Calculated properties

Compound	Case	Theory	Distance from N to C (the 4 nearest C) [Å]	Stretching force constant between N and C (the 4 nearest C) [eV/Å²]
cubic diamond (carbon)	nitrogen at a substitutional site, q = +1	DFT (PBEsol)	1.55	6.3